Crystal; Symmetry; Method; Calculated direct gap Eg,dir [eV]
rhombohedral KNbSe3; R3m; HSE06@PBE; 1.657